PBEsol on HSE06 geometries gives the Mg–vacancy pair in C [No. 227] (charge state -2, total spin 1, approximate point group D3d) a combined contribution of all carbon atoms to the net spin magnetisation of 1.93 electrons and a combined contribution of all magnesium atoms to the net spin magnetisation of 0.07 electrons.

r²SCAN on HSE06 geometries gives a Mg-for-Si substitution next to a Ti-for-Si substitution in 4H-SiC (4H structure, complex on a Si k-site and a second Si k-site, net charge -1, spin state S = 1/2, approximate point group C1) a combined contribution of all carbon atoms to the net spin magnetisation of 0.89 electrons, a combined contribution of all magnesium atoms to the net spin magnetisation of 0.05 electrons, a combined contribution of all silicon atoms to the net spin magnetisation of 0.02 electrons and a combined contribution of all titanium atoms to the net spin magnetisation of 0.04 electrons.

r²SCAN on HSE06 geometries gives C on O's site next to F on O's site in HfZrO4 [Pc] (polar orthorhombic phase, Hf and Zr in alternate (001) planes, charge 0, spin 1/2, on the O site with 1 Hf and 2 Zr at a mean 2.11 Å and the O site with 2 Hf and 2 Zr at a mean 2.19 Å, about C1 symmetry) (remark: this charge is never the stable one) a combined contribution of all carbon atoms to the net spin magnetisation of 0.67 electrons, a combined contribution of all fluorine atoms to the net spin magnetisation of 0.00 electrons, a combined contribution of all hafnium atoms to the net spin magnetisation of 0.05 electrons, a combined contribution of all oxygen atoms to the net spin magnetisation of 0.20 electrons and a combined contribution of all zirconium atoms to the net spin magnetisation of 0.08 electrons.

HSE06 gives a C-for-O substitution next to a Si-for-Hf substitution in monoclinic HfO2 [No. 14] (S = 1/2 center of charge -1 and roughly C1 symmetry, on the O site coordinated by 4 Hf at 2.20 Å on average) (remark: this charge is never the stable one) a combined contribution of all carbon atoms to the net spin magnetisation of 0.71 electrons, a combined contribution of all hafnium atoms to the net spin magnetisation of 0.10 electrons, a combined contribution of all oxygen atoms to the net spin magnetisation of 0.18 electrons and a combined contribution of all silicon atoms to the net spin magnetisation of 0.00 electrons.